Calculated properties

According to PET-OMAD-S (machine-learned potential), MoWSi4 (P2) ((001) in-plane biaxial strain of -0.8%) has a volume of 13.1 Å^3/atom. According to r²SCAN+rVV10, MoW2Te6 (P3m1) (remark: doubtful) has a conduction-band effective mass of 0.80 m_0.